| formula | symmetry | functional | result |
|---|---|---|---|
| C₁₀H₁₈P₂Sn | No. 15 | r2SCAN+rVV10 | nearest-neighbour C–H distance 1.09 Å; distance between nearest carbon atoms 1.51 Å; nearest-neighbour C–P distance 1.80 Å; nearest-neighbour Sn–C distance 2.43 Å |
| GaZrSe | P4/nmm | DFT (r2SCAN) | distance between nearest gallium atoms 2.60 Å; nearest-neighbour Zr–Se distance 2.76 Å |
| Pt₆PdRu | No. 123 | DFT (r2SCAN) | distance between nearest platinum atoms 2.75 Å; nearest-neighbour Ru–Pt distance 2.75 Å; nearest-neighbour Pd–Pt distance 2.78 Å |
| BiGaSc₄N | No. 63 | DFT (r2SCAN) | nearest-neighbour Sc–N distance 2.17 Å; nearest-neighbour Sc–Bi distance 2.96 Å; nearest-neighbour Sc–Ga distance 2.96 Å |
| NiCoFeV | No. 47 | DFT (r2SCAN) | nearest-neighbour Fe–Co distance 2.51 Å; nearest-neighbour V–Ni distance 2.51 Å |
| ScPdZn3 | Pm-3m | DFT (r2SCAN) | nearest-neighbour Pd–Zn distance 2.60 Å; distance between nearest zinc atoms 2.71 Å; nearest-neighbour Sc–Zn distance 2.83 Å |
| Ga₂ScLa₃ | No. 72 | DFT (r2SCAN) | nearest-neighbour Sc–Ga distance 2.97 Å; nearest-neighbour La–Ga distance 3.14 Å |
| SnPdNiY | No. 216 | DFT (r2SCAN) | nearest-neighbour Ni–Sn distance 2.86 Å; nearest-neighbour Pd–Sn distance 2.86 Å; nearest-neighbour Y–Ni distance 2.86 Å |
| AcKCs₂Br₆ | No. 14 | r2SCAN+rVV10 | nearest-neighbour Ac–Br distance 3.01 Å; nearest-neighbour K–Br distance 3.16 Å; nearest-neighbour Cs–Br distance 3.61 Å |
| ZrScBa₂S₆ | No. 14 | r2SCAN+rVV10 | nearest-neighbour Sc–S distance 2.52 Å; nearest-neighbour Zr–S distance 2.52 Å; nearest-neighbour Ba–S distance 3.22 Å |
| SnCu₄Mn | No. 216 | DFT (r2SCAN) | distance between nearest copper atoms 2.44 Å; nearest-neighbour Cu–Sn distance 2.87 Å; nearest-neighbour Mn–Cu distance 2.87 Å |
| Pd₆As | No. 123 | DFT (r2SCAN) | nearest-neighbour Pd–As distance 2.47 Å; distance between nearest palladium atoms 2.80 Å |
| C15 CaPt2 | Fd-3m | DFT (r2SCAN) | distance between nearest platinum atoms 2.71 Å; nearest-neighbour Ca–Pt distance 3.17 Å |
| Pu₃Cs₄Si₄O₁₇ | No. 12 | DFT (r2SCAN) | nearest-neighbour Si–O distance 1.62 Å; nearest-neighbour Pu–O distance 2.05 Å; nearest-neighbour Cs–O distance 2.98 Å |
| Pt₈MoV₂ | No. 12 | DFT (r2SCAN) | nearest-neighbour V–Pt distance 2.63 Å; distance between nearest platinum atoms 2.68 Å; nearest-neighbour Mo–Pt distance 2.75 Å |
| KMnPSe5 | C2/m | r2SCAN+rVV10 | nearest-neighbour P–Se distance 2.15 Å; nearest-neighbour Mn–Se distance 2.40 Å; nearest-neighbour K–Se distance 3.26 Å |